Simulation summary

dehydrated amorphous SiO₂ surface exposing strained silicon atoms and bearing 1.4 free OH groups per square nanometer, O atom (in CH3O3S; bonded to S; one of 2 alike) of reacted MeSO3H (split into CH3O3S (on Si) and H (on O)), surface concentration Γ = 0.69 nm⁻²; r²SCAN ΔSCF on r²SCAN+rVV10 geometries (remark: not checked against measurements; one small patch, and a learned potential made the glass; the surface is metastable, as it has a lower form; other products may be lower); core-level O 1s binding-energy shift (relative to O bonded to S in gaseous MeSO3H): -0.17 eV; initial-state part of the O 1s shift (relative to O bonded to S in gaseous MeSO3H): 0.70 eV; final-state (screening) part of the O 1s shift (relative to O bonded to S in gaseous MeSO3H): -0.87 eV
amorphous InGaZnO₄ (a-InGaZnO₄), O atom (neighbours Ga at 1.88 Å (which has 5 O), Zn at 1.93 Å (5 O), In at 2.13 Å (6 O)), melt-quench model no. 7, without defects; LAK ΔSCF on r²SCAN geometries (remark: not checked against measurements; a learned potential made the glass); core-level O 1s binding-energy shift (relative to its element's mean in the defect-free film): -0.94 eV